With HSE06, we obtain for a Ti interstitial defect in B-Ta₂O₅ (remark: a lower state may be missing; less sure for a partly filled d or f shell; the host's gap is unsure; this method missed its lab check) a (4+/3+) level relative to the valence band maximum of 3.38 eV and a (4+/3+) level's depth below the conduction band minimum of 1.38 eV.
Calculations on a B interstitial defect in monoclinic ZrO₂ with HSE06 (remark: a lower state may be missing; a further charge may be stable; this method missed its lab check) yield a highest stable defect charge state of 3 e and a lower limit of the stable charge states of -1 e.
Calculations on the gas-phase reaction AsH2Et → AsH + C2H6 with transition-state theory on ωB97M(2)//PBE0-D3(BJ) (remark: not checked against measurements; the products need a change of spin) yield a log10(k∞/s⁻¹) at 200 °C of -9.1, a log10(k∞/s⁻¹) at 300 °C of -5.1 and a log10(k∞/s⁻¹) at 400 °C of -2.3.
With detailed balance with unit sticking on RPBE//rev-vdW-DF2, we obtain for AlCl₃* on Mo(110) (remark: the same calculation in rev-vdW-DF2 missed its lab check on binding energies; some starts fell apart, so it may be short-lived) a log10 of the rate constant for desorption in s⁻¹ at 200 °C of 3.1, a log10 of the rate constant for desorption in s⁻¹ at 300 °C of 5.3 and a log10 of the rate constant for desorption in s⁻¹ at 400 °C of 6.9.
Calculations on a Hf atom (in C7H10HfN; bonded to N and 6 C, and to 2 O of the surface) of the adsorbed product of the step O-Hf(C5H5)(NMe2)2* → O-Hf(C5H5)(NMeCH2)* + HNMe2 (earlier: HfCp(NMe2)3 binds at O-H and loses NMe2 as HNMe2) on α-cristobalite SiO₂(101) surface with 4.9 single silanol groups per nm² (coverage 0.61 × 10¹⁴ cm⁻²) with r2SCAN on r2SCAN+rVV10 geometries (remark: the product may have lower forms) yield a net Bader charge of the hafnium atom in the ground state of 2.26 e, a Bader charge on Hf in the core-hole state, including the charge of the hole of 2.24 e and a Bader electrons gained by the adsorbate upon core-hole creation (overestimates the charge transfer) of 0.26.
With PBEsol ΔSCF on r2SCAN geometries, we obtain for an O atom (bonded to 1 Hf at 2.08 Å and 3 Mo at 2.11 to 2.34 Å; 1.4 Å outside the electrode's outer plane) in a stack of metal-insulator-metal stack (monoclinic HfO₂(010), Mo(110) electrodes, O excess of 5.6 atoms/nm²) (remark: atoms' shifts narrowly missed their lab check; one small model of the interface; the oxide's binding energies are probably too high) an O 1s core-electron binding energy (CEBE) from the Fermi level, with one-line calibration to experiment of 531.10 eV.
With harmonic transition-state theory on rev-vdW-DF2, we obtain for the reaction Al(N(CH3)2)(CH3)2* → Al(N(CH3)2)(CH3)* + CH3* on Al/Sc-terminated Al3Sc(111) (remark: this method missed its lab check on barriers) a log10 of the forward rate constant in s⁻¹ at 200 °C of 7.5, a log10 of the forward rate constant in s⁻¹ at 300 °C of 8.5, a log10 of the forward rate constant in s⁻¹ at 400 °C of 9.2, a common logarithm of the rate constant of the back reaction in s⁻¹ per site, at 300 °C and unit coverages of 6.6 and a reactive sticking coefficient at 300 °C (log10) of 0.0.
With PBE0-D3(BJ)/SMD//B3LYP-D4 with no outer waters and a literature proton hydration energy, we obtain for the deprotonation of [Mn(NH₂OH)(H₂O)₅]²⁺ in water to give [Mn(NH₂OH)(OH)(H₂O)₄]⁺ and H⁺ (ligand, in any protonation state: hydroxylamine) (remark: the same calculation in ωB97M-V/SMD missed its lab check; the method's mean absolute error on like measurements is 4.1 log units) an acidity constant pK_a at 25 °C of 8.3.
With r2SCAN+rVV10, we obtain for Sc-doped zinc-blende AlN (45.8% of cations replaced) (σ = 0, single SQS configuration, Al₂₆Sc₂₂N₄₈) an Al effective coordination number of 4.0, a mean bond length of aluminum atoms of 1.918 angstrom, a Sc effective coordination number of 4.0, a mean bond length of scandium atoms of 2.078 angstrom, a N effective coordination number of 3.8 and a mean bond length of nitrogen atoms of 1.975 angstrom.
Calculations on RuAl in Pm3̄m (compressed along the [110] axis, cell otherwise free to relax) with r2SCAN (remark: run without spin, though a magnetic state lies lower at the highest stress) yield a compressive true stress σ_true at 0.8% compressive strain of 2.47 GPa, a compressive true stress σ_true at 2% compressive strain of 6.34 GPa, a compressive true stress σ_true at 4% compressive strain of 13.1 GPa, a compressive true stress σ_true at 6% compressive strain of 20.1 GPa, a compressive true stress σ_true at 8% compressive strain of 26.8 GPa and a compressive true stress σ_true at 10% compressive strain of 32.6 GPa.
Calculations on RuCl(CO)3 adsorbed on Ru(0001) with rev-vdW-DF2 yield a d_min(Ru_ads-Ru_surf) of 2.50 angstrom, a minimum adsorbate–surface C–Ru distance of 2.02 angstrom, a minimum adsorbate–surface Cl–Ru distance of 2.45 angstrom, a r_max(Ru–C), adsorbate-internal bonds of 2.03 angstrom, a r_max(C–O), adsorbate-internal bonds of 1.25 angstrom and a Ru-O bond length of the adsorbed species of 2.19 angstrom.
Calculations on one impact of a neutral 5 eV Cl atom on bare Si(100), with buckled dimers (p(2×2)) (incident along the normal, on a line that passes 1.79 Å from Si at the top and 0.84 Å from Si 1.4 Å below the top, slab at 0 K, depths below the host's highest atom, negative above it) with r2SCAN molecular dynamics (remark: one trajectory, not a mean) yield a kinetic energy of the substrate at t = 1.3 fs of 0.00 eV, a kinetic energy of the substrate at t = 12.4 fs of 0.01 eV, a kinetic energy of the substrate at t = 22.9 fs of 0.05 eV, a kinetic energy of the substrate at t = 32.8 fs of 0.13 eV, a kinetic energy of the substrate at t = 43.2 fs of 0.75 eV and a kinetic energy of the substrate at t = 45 fs of 1.25 eV.
With r2SCAN, we obtain for a hydroxyl's H at interstitial H (charge -1; with two electrons trapped on metals) in amorphous gallium zinc oxide with an atomic Ga:Zn ratio of 1:1 (remark: such values missed their lab check, which had only other elements; a learned potential made the glass; some sites may ionize in a larger cell; most sites include a lasting rearrangement of the glass; most sites are probably less stable than at charge +1) a mean magnitude of the ²H quadrupolar coupling constant C_Q over 8 sites of 0.238 MHz, a smallest absolute ²H quadrupole coupling constant C_Q among 8 sites of 0.176 MHz, a max. absolute ²H QCC (C_Q, 8 sites) of 0.285 MHz and a 1σ spread in the magnitude of C_Q(²H) across 8 sites of 0.037 MHz.
With ωB97M-V//r2SCAN+rVV10, we obtain for the reaction O-H* + HfCp2Me2 → O-Hf(C5H5)2Me* + CH4 (HfCp2Me2 = bis(cyclopentadienyl)dimethylhafnium) at a full inhibitor layer of acetylacetone (enol) (bound by Hacac + OH* → C5H7O2* + H2O; 3.3 per nm²) on amorphous HfO2 with 6.7 OH per nm² (1.19 nm² cell) (remark: not checked against measurements; a surface atom is drawn up, over an unknown barrier; one patch of a glass that a learned potential made) a net reaction energy with reactants and products at infinite separation of -0.15 eV.
Calculations on the decomposition of adsorbed BH₂OCH(CH₂N(CH₃)₂)(CH₃) to adsorbed 1-dimethylamino-2-propoxide and adsorbed BH₂ on Cu(111) (dmap: 1-dimethylamino-2-propoxide) with harmonic transition-state theory on RPBE//rev-vdW-DF2 (remark: the reactant is unbound in this method, so this means little) yield a log10 of the forward rate constant in s⁻¹ at 200 °C of -1.2, a log10 of the forward rate constant in s⁻¹ at 300 °C of 1.3 and a log10 of the forward rate constant in s⁻¹ at 400 °C of 3.0.
With transition-state theory on optB88-vdW//r2SCAN+rVV10, we obtain for MoCl5 adsorbed on a full inhibitor layer of 1,2,4-triazole (bound by triazole + OH* → C2H2N3* + H2O; 2.7 per nm²), less one molecule per cell, on amorphous Al₂O₃ with 7.2 OH/nm² (1.11 nm² surface unit cell, gas-phase pressure of 10 Pa) (remark: not checked against measurements; one patch of a glass that a learned potential made; the slab has a lower form; with estimated vibrations) a log₁₀ of the equilibrium fractional surface coverage of the undissociated molecule at 400 °C, reactions excluded of -0.6.
Calculations on C_P substitutional impurity in free-standing 2D black phosphorus (phosphorene) with rev-vdW-DF2 (remark: depends on the cell's size; such values missed their lab check) yield a (+/0) level relative to the valence band maximum of -0.21 eV, a (+/0) level's depth below the conduction band minimum of 1.00 eV and a (+1/0) charge transition level relative to the vacuum level of -5.37 eV.
Calculations on the reaction [C2H3O2]* + Ru(C6H6)(chd) → [C2H3O2]Ru(C6H6)* + chd (Ru(C6H6)(chd) = (benzene)(1,3-cyclohexadiene)ruthenium) at a full inhibitor layer of acetic acid (bound by AcOH + NH2* → C2H3O2* + NH3; 4.3 per nm²) on amorphous Si₃N₄ with 4.3×10¹⁴ cm⁻² NH₂ and 4.3×10¹⁴ cm⁻² NH (A = 1.16 nm² per cell) with HSE06-D3(BJ)//r2SCAN+rVV10 (remark: not checked against measurements; its edge-sharing tetrahedra may be unusually reactive; one patch of a glass that a learned potential made; the slab has a lower form) yield a net reaction energy with reactants and products at infinite separation of 1.63 eV.
With RPBE//rev-vdW-DF2, we obtain for the formation of Ta(NH)Br₃* and HBr* from Ta(NH)Br₄* and H* on the nitrogen-terminated (101̄1) facet of ε-TaN (remark: this method puts whole depositions too far uphill) a reaction energy with each species adsorbed separately of 1.65 eV.
With PBE0-D3(BJ)//ωB97X-D3(BJ), we obtain for the dissociative (e,2e) reaction of gas-phase MoCl₃Br leading to neutral MoCl₃ and the Br⁺ ion (remark: not checked against measurements) a thermochemical reaction threshold ΔE(0 K) of 14.60 eV.
Calculations on TiCl₄/hydroxylated bixbyite Y₂O₃(111), bridging OH density 3.1 nm⁻² (non-dissociative adsorption, θ = 0.52 nm⁻²) with r2SCAN+rVV10 (remark: at best metastable, as a reacted form is lower in r2SCAN+rVV10) yield a shortest Cl-Y bond length between adsorbate and surface of 2.86 angstrom, a shortest Ti-O bond length between adsorbate and surface of 1.74 angstrom, a shortest H···Cl hydrogen-bond distance (surface O-H donor) of 2.38 angstrom and a maximum adsorption-induced Ti–Cl bond length change of 0.316 angstrom.
Calculations on an In atom (bonded to 5 O at 2.03 to 2.29 Å) in reduced-density amorphous InGaZnO₄ (ρ = 5.24 g cm⁻³) (pristine, quenched model 1) with HSE06 on r2SCAN geometries (remark: such values missed their lab check, which had only other elements; a learned potential made the glass) yield an indium-115 quadrupolar coupling C_Q of -233 MHz.
Calculations on wz-AlN with a cation-site Ga concentration of 83.3% (unstressed single-domain crystal, disorder represented by a single Ga₄₀Al₈N₄₈ quasirandom cell) with r2SCAN+rVV10 yield a piezoelectric tensor component e33 at fixed internal coordinates of -0.81 C/m², an internal-relaxation part of the piezoelectric stress coefficient e33 of 1.68 C/m² and a frozen-ion elastic constant C33 of 470 GPa.
With ωB97X-D3(BJ), we obtain for gaseous NbF5(C2H4)⁺ (doublet, in loosely held pieces, cation of: (ethylene)pentafluoroniobium) (remark: DFT may falsely share the charge between the ion's pieces) a Nb Hirshfeld charge of 1.23 e, a minimum Hirshfeld atomic charge q(F) of -0.20 e, a highest net charge on an individual fluorine atom from Hirshfeld population analysis of -0.18 e, a Nb Hirshfeld spin population of 0.01, a minimum stockholder (Hirshfeld) spin population at an individual F atom of 0.00 and a maximum Hirshfeld atomic spin population for F of 0.09.